Calculated properties

SnInAg4 in Amm2 was studied in AM05, where its density of states within about 0.4 eV of the Fermi energy equals 0.254 states/eV per atom. Pd9InSb2 in P-3m1 (+6.75% shear strain between [0001] and [1-100]) was studied in r2SCAN, where its density of states within about 0.4 eV of the Fermi energy equals 0.362 states/eV per atom, its E(ε) − E(0) equals 10.36 meV per atom and its shear stress equals 2.829 GPa. Within r2SCAN, Ru4Y2Ge2AsP in Amm2 is found to have a density of states within about 0.4 eV of the Fermi energy of 0.367 states/eV per atom, a frequency of the highest optical mode at Γ in the computed cell of 378.9 1/cm and an enthalpy of mixing ΔH_mix from the I4mm end members YRu2GeP and YRu2GeAs of 1.560 meV per atom. Within HSE06, TaZr4 in P-1 (remark: doubtful: it relaxed to a cell whose proportions differ from the given one's by over 8%) is found to have a density of states within about 0.4 eV of the Fermi energy of 1.052 states/eV per atom.